SrN2 (strontium diazenide) (I4/mmm, #139), (100) surface plane, d_slab = 13.5 Å by PET-OMAD-S (machine-learned potential) => surface energy γ 0.57 J m⁻²
4H-Cu (P63/mmc), (0001) surface, 14.5 Å film by PW91 (remark: doubtful: it includes the strain energy of another functional's geometry) => surface energy γ 1.22 J m⁻²; vs measured: Cu (Fm-3m): mean surface energy = 1.7 J/m² (approximate, solid-vapour)
ordered Sn0.5Ge0.5O2(100) surface (I-4m2, #119), d_slab = 3.9 Å by CHGNet 0.3.0 (machine-learned potential) => surface energy γ 0.45 J m⁻²
LiOsO3 (R-3c), (11-20) surface, 5.1 Å film by PBE (remark: doubtful: it includes the strain energy of another functional's geometry) => surface energy γ 1.19 J m⁻²
NiFe(11-20) surface (R-3m, #166), d_slab = 5.0 Å by MACE-MPA-0 (machine-learned potential) => surface energy γ 2.34 J m⁻²
zinc blende gallium nitride(110) surface, d_slab = 7.9 Å by LDA (remark: doubtful: it includes the strain energy of another functional's geometry) => surface energy γ 2.39 J m⁻²
rock salt tin monoselenide(001) surface (Fm-3m, #225), d_slab = 9.1 Å by r2SCAN (remark: doubtful: it includes the strain energy of another functional's geometry) => surface energy γ 0.26 J m⁻²
GaAl2As3 (I-4m2), (100) surface, 10.1 Å film by MACE-MPA-0 (machine-learned potential) => surface energy γ 0.63 J m⁻²
HfO2 (hafnia) (P42/nmc, #137), (100) surface plane, d_slab = 5.3 Å by revPBE (remark: doubtful: it includes the strain energy of another functional's geometry) => surface energy γ 1.56 J m⁻²
AlTaO4 (aluminum tantalate) (C2/m, #12), (001) surface plane, d_slab = 12.4 Å by PBE => surface energy γ 0.72 J m⁻²
ordered In0.8Ga0.2As(100) surface (Imm2, #44), d_slab = 8.6 Å by RPBE (remark: doubtful: it includes the strain energy of another functional's geometry) => surface energy γ 0.35 J m⁻²
2H-zinc selenide(10-10) surface, d_slab = 10.3 Å by PBEsol => surface energy γ 0.37 J m⁻²; vs measured: ZnSe (F-43m): surface energy = 0.6 J/m² ((110) face, fracture energy, fracture experiments)